{"compound": "bare Ru(0001) versus amorphous Al2O3 with 7.2 OH per nm²", "system": "initial uptake of isopropoxodimethylaluminium with no inhibitor, precursor at 10 Pa", "method": "transition-state theory on optB88-vdW//r2SCAN+rVV10 (no better than guessing on published processes)", "remark": "r2SCAN+rVV10 missed its lab check on sticking probabilities; first steps on ideal surfaces, not a film's selectivity; one patch of a glass that a learned potential made; the slab has a lower form; this approach missed its lab check on selectivity; uptake on Al2O3 may be too high; uptake on Ru(0001) may be too high", "log10 of the Ru(0001)/Al2O3 uptake rate ratio at 150 °C": 0.0, "log10 of the Ru(0001)/Al2O3 uptake rate ratio at 250 °C": 0.0, "log10 of the Ru(0001)/Al2O3 uptake rate ratio at 350 °C": 0.0}